Calculated properties

La₂IBr₂ [C2/m] by r2SCAN+rVV10 -> net spin moment (with spin-orbit coupling) 0.21 μB per formula unit
sodium platinum oxide (NaPt₃O₆) [Cmmm] by DFT-r2SCAN -> net spin moment (with spin-orbit coupling) 0.70 μB per formula unit
Fe₂Sb₃As [Pm] by DFT-r2SCAN -> net spin moment (with spin-orbit coupling) 0.92 μB per formula unit
Ti₃Te₃S [P2₁/m] by DFT-r2SCAN -> net spin moment (with spin-orbit coupling) 0.96 μB per formula unit
calcium rhenium oxide (Ca₁₁Re₄O₂₄) [I4₁] by DFT-r2SCAN -> net spin moment (with spin-orbit coupling) 1.86 μB per formula unit
Zr₆IrIn₂ intermetallic [P6̄2m] by DFT-r2SCAN -> net spin moment (with spin-orbit coupling) 0.99 μB per formula unit
Ca4AgBi [C2/c] by DFT-r2SCAN -> net spin moment (with spin-orbit coupling) 0.45 μB per formula unit
cesium barium neptunium oxide (Cs₂BaNpO₆) [Fm3̄m] by DFT-r2SCAN -> net spin moment (with spin-orbit coupling) 0.58 μB per formula unit
gold oxide (Au₃O₄) [P2₁/c] by DFT-r2SCAN -> net spin moment (with spin-orbit coupling) 0.52 μB per formula unit
La5Bi [Cmmm] by DFT-r2SCAN -> net spin moment (with spin-orbit coupling) 0.62 μB per formula unit
Hf₃ZrV₈ intermetallic [P3m1] by DFT-r2SCAN -> net spin moment (with spin-orbit coupling) 3.72 μB per formula unit
Sc₆NiSn₂ intermetallic [P6̄2m] by DFT-r2SCAN -> net spin moment (with spin-orbit coupling) 3.90 μB per formula unit